Calculated properties

DFT-PBE predicts that an Al substitutional on Ge (site 1 of 2) in GeSi2N4 (#6) (sublattice concentration 1/4) has a substitutional energy of -1.29 eV.
DFT (LDA) predicts that the (100) surface of Al2GaP3 (#119) (5.8 Å thick film) has an EA of 5.27 eV.
MACE-MPA-0 (machine-learned potential) predicts that Sn2HfSiO8 (#47) has a Debye temperature from elastic constants of 549.8 K.
AM05 predicts that ordered Sn0.2Ge0.1Si0.7 (#8) has a calculated maximum gap around the Fermi energy of 0.277 eV and a calculated occupied-unoccupied gap of 0.277 eV.
DFT-PBE predicts that rock-salt barium sulfide (#225) has a cell parameter a of 6.445 Å, a density of 4.202 g/cm3, a mean distance to the closest neighbouring atom of 3.223 Å and a mean bond length at the Ba site for 6-fold coordination of 3.223 Å. Experiment gives it a = 6.39 Å (rock salt) and a density of 4.376 g/cm³ (cubic, 298 K).
DFT-PBE gives zirconium dioxide (#137) a cell parameter a of 3.611 Å, a cell length c of 5.266 Å, a density of 5.960 g/cm3, a mean distance to the closest neighbouring atom of 2.072 Å and a shortest interatomic distance d_min of 2.072 Å. Experimentally, it has a = 5.11 Å (tetragonal, face-centred fluorite-type cell) and a density of 6.1 g/cm³ (tetragonal, high-temperature form).
DFT-PBEsol gives the (11-20) surface of Pb2SSe (R-3m) (10.6 Å film) a surface energy σ of 0.52 J/m2.
PBE+D3(BJ) predicts that α-tin monoxide (#129) (-0.75% biaxial strain in the (001) plane) has a density of states N(E) averaged over approximately E_F ± 0.4 eV of 0.046 states/eV per atom.